AsGe<sub>2</sub>LiO<sub>6</sub> (space group #15) was studied in r²SCAN, where its shortest Ge–O bond length equals 1.73 Å, its shortest As–O bond length equals 1.82 Å and its shortest Li–O bond length equals 2.02 Å.

Within r²SCAN+rVV10, cesium mercury aluminum sulfide (CsHg<sub>2</sub>AlS<sub>4</sub>) (space group #23) is found to have a shortest Al–S bond length of 2.27 Å, a shortest Hg–S bond length of 2.36 Å and a shortest Cs–S bond length of 3.50 Å.

Within r²SCAN, barium yttrium silver fluoride (BaYAgF<sub>6</sub>) (space group #163) is found to have a shortest Y–F bond length of 2.18 Å, a shortest Ag–F bond length of 2.46 Å and a shortest Ba–F bond length of 2.61 Å.

Ca<sub>5</sub>LaIn<sub>3</sub> intermetallic (space group #193) was studied in r²SCAN, where its shortest Ca–In bond length equals 3.19 Å, its shortest La–In bond length equals 3.61 Å and its minimum Ca–Ca interatomic distance equals 3.63 Å.